{"formula": "ZrMoWO8", "sg": "Cc", "xc": "r2SCAN meta-GGA", "effective mass of electrons [m₀]": 2.07}
{"formula": "Y2Zn2Al", "case": "(100)-oriented film, ~10 Å thick, indexed on the ordered crystal's axes, outermost Y replaced by La", "xc": "HSE12s", "work function φ [eV]": 2.6}
{"formula": "Sc3AgIn2", "sg": "P4/mmm", "xc": "HSE06 hybrid DFT", "DOS within ~0.2 eV of E_F [states/eV per atom]": 0.478}
{"formula": "Sr2PtPd3Ga4", "sg": "P-4m2", "xc": "v2-sregTM", "DOS within ~0.4 eV of E_F [states/eV per atom]": 0.512}
{"formula": "Fe2CoPt3Ni2", "sg": "Pmmm", "xc": "r2SCAN meta-GGA", "DOS within ~0.4 eV of E_F [states/eV per atom]": 0.452, "electron spin polarization in an energy window around E_F [%]": -42.22, "maximum site-projected spin moment [μ_B]": 3.367}
{"formula": "Ta2Si", "sg": "Pnma", "case": "neutral Si-on-Ta antisite (Si_Ta) (9-fold site), supercell size: 24 atoms, chemical potential limit: Si-rich", "xc": "OFR2", "remark": "doubtful: it includes the strain energy of another functional's geometry", "formation energy [eV]": 1.7}
{"formula": "anti-bixbyite Mg3N2", "measured": "formation enthalpy = -461 kJ/mol (cubic)", "xc": "PBEsol+D3(BJ)", "remark": "doubtful: it includes the strain energy of another functional's geometry", "formation energy per atom [eV per atom]": -0.9}
{"formula": "Al2SSe2", "sg": "I4_1md", "case": "Te substituting for S (Te_S), 1-in-6 replacement", "xc": "HSE06 hybrid DFT", "substitutional energy [eV]": 0.9}
{"formula": "Rb5AuO2Po", "sg": "P4/mmm", "case": "neutral Rb-on-Au antisite (Rb_Au), 36-site supercell", "xc": "HSE06 hybrid DFT", "average nearest-neighbor outward relaxation at the defect site [angstrom]": 0.398, "displacement d_max of the most displaced host atom [angstrom]": 0.398}
{"formula": "BaMgO2", "sg": "Pnma", "case": "(010) surface, 8.7 Å film", "xc": "rigid-ion Morse (force field)", "remark": "doubtful", "E_surf [J/m²]": 1.2}
{"formula": "Sr6SiSn2", "sg": "P-62m", "case": "(10-10) surface, 7.5 Å film", "xc": "HSE06 hybrid DFT", "calculated band gap E_g [eV]": 0.0}
{"formula": "In3AlN3As", "sg": "Pm", "case": "C substituting for As, 1 in 4", "xc": "HSE06 hybrid DFT", "substitutional energy [eV]": 0.9}